An O atom (neighbours Zn at 1.89 Å (which has 3 O), Zn at 2.01 Å (4 O), Zn at 2.07 Å (4 O), Ga at 2.08 Å (4 O); 2.62 Å from the defect) at an O vacancy (charge +1; the missing O was bonded to 1 Ga and 3 Zn; nearest metals Ga at 1.9 Å, Zn at 2.2 Å, Zn at 2.3 Å, Zn at 2.5 Å and Zn at 3.5 Å) in amorphous Ga-Zn-O with Ga:Zn = 1:2 was studied in LAK on r²SCAN geometries (remark: a learned potential made the glass; it may ionize in a larger cell; this form is never the stable one in HSE06), where its s contribution to the local spin moment in the PAW sphere equals 0.012 electrons and its p-projected spin density integrated over the atomic PAW sphere equals 0.046 electrons.
Within r2SCAN, an O atom (neighbours Ga at 1.87 Å (which has 3 O), Zn at 1.93 Å (4 O), In at 2.19 Å (5 O), In at 2.63 Å (4 O); 2.85 Å from the defect) at an O vacancy (charge +1; the missing O was bonded to 2 In and 1 Ga; nearest metals Ga at 1.8 Å, In at 2.1 Å, Zn at 3.3 Å, In at 3.5 Å and In at 3.7 Å) in amorphous InGaZnO4 of low density (4.75 g/cm³) (remark: a learned potential made the glass; this form is never the stable one in HSE06) is found to have a s contribution to the local spin moment in the PAW sphere of 0.010 electrons and a p-projected spin density integrated over the atomic PAW sphere of 0.087 electrons.
An O atom (neighbours Ga at 1.87 Å (which has 4 O), Zn at 1.99 Å (4 O), In at 2.09 Å (4 O), Zn at 2.28 Å (5 O); 3.78 Å from the defect) at an O vacancy holding one H (charge 0; as H on metal; the missing O was bonded to 2 In and 2 Zn; nearest metals In at 1.9 Å, Zn at 2.0 Å, Zn at 2.2 Å, In at 2.7 Å and Zn at 3.5 Å) in a-InGaZnO (In:Ga:Zn = 1:1:2) was studied in r2SCAN (remark: a learned potential made the glass; this form is never the stable one in HSE06), where its s contribution to the local spin moment in the PAW sphere equals 0.004 electrons and its p-projected spin density integrated over the atomic PAW sphere equals 0.047 electrons.
A Ga atom (neighbours O at 1.82, 1.85, 1.86 and 1.86 Å; nearest metal Zn at 2.81 Å; 2.31 Å from the defect) at interstitial H (charge 0; as H on metal; nearest metals Zn at 1.7 Å, Ga at 2.3 Å, Ga at 2.6 Å, Ga at 2.9 Å and Ga at 3.0 Å) in a-InGaZnO (In:Ga:Zn = 1:2:1) was studied in HSE06 on r²SCAN geometries (remark: a learned potential made the glass; this form is never the stable one in HSE06), where its s contribution to the local spin moment in the PAW sphere equals -0.004 electrons, its p-projected spin density integrated over the atomic PAW sphere equals -0.006 electrons and its d-projected spin population within the atomic PAW sphere equals 0.002 electrons.
An H atom (neighbours Ga at 1.55 Å (which has 3 O), Ga at 2.00 Å (4 O); nearest O at 2.24 and 2.72 Å) at an O vacancy holding one H (charge 0; as H on metal; the missing O was bonded to 3 Ga; nearest metals Ga at 1.9 Å, Ga at 1.9 Å, Ga at 2.5 Å, Ga at 3.3 Å and Ga at 3.3 Å) in amorphous In-Ga-Zn oxide (In:Ga:Zn = 1:3:2) was studied in HSE06 on r²SCAN geometries (remark: a learned potential made the glass; this form is never the stable one in HSE06), where its s contribution to the local spin moment in the PAW sphere equals 0.001 electrons.
An In atom (neighbours O at 1.97, 2.04, 2.13 and 2.17 Å; nearest metal In at 3.16 Å; 2.5 Å from the defect) at an O vacancy (charge +1; the missing O was bonded to 1 In and 3 Zn; nearest metals Zn at 1.6 Å, Zn at 1.9 Å, In at 2.5 Å, Zn at 3.2 Å and Zn at 3.5 Å) in a-InGaZnO (In:Ga:Zn = 2:1:2) was studied in r2SCAN (remark: a learned potential made the glass; this form is never the stable one in HSE06), where its s contribution to the local spin moment in the PAW sphere equals 0.006 electrons, its p-projected spin density integrated over the atomic PAW sphere equals 0.008 electrons and its d-projected spin population within the atomic PAW sphere equals 0.005 electrons.
A Ga atom (neighbours O at 1.81, 1.84, 1.89, 2.01 and 2.34 Å; nearest metal Zn at 2.86 Å; 4.71 Å from the defect) at an O vacancy (charge +1; the missing O was bonded to 2 Ga and 1 Zn; nearest metals Ga at 1.4 Å, Ga at 1.8 Å, Zn at 2.6 Å, Ga at 3.5 Å and Zn at 3.6 Å) in amorphous Ga-Zn oxide (Ga:Zn = 2:1) was studied in LAK on r²SCAN geometries (remark: a learned potential made the glass; this form is never the stable one in HSE06), where its s contribution to the local spin moment in the PAW sphere equals 0.003 electrons, its p-projected spin density integrated over the atomic PAW sphere equals 0.004 electrons and its d-projected spin population within the atomic PAW sphere equals 0.001 electrons.
An In atom (neighbours O at 2.03, 2.11, 2.11, 2.21 and 2.23 Å; nearest metal Ga at 2.97 Å; 4.57 Å from the defect) at an O vacancy (charge +1; the missing O was bonded to 2 In and 2 Ga; nearest metals In at 1.8 Å, Ga at 2.0 Å, In at 2.3 Å, Ga at 2.8 Å and Ga at 3.4 Å) in amorphous In-Ga-O with In:Ga = 2:1 was studied in LAK on r²SCAN geometries (remark: a learned potential made the glass; it may ionize in a larger cell; this form is never the stable one in HSE06), where its s contribution to the local spin moment in the PAW sphere equals 0.004 electrons, its p-projected spin density integrated over the atomic PAW sphere equals 0.002 electrons and its d-projected spin population within the atomic PAW sphere equals 0.000 electrons.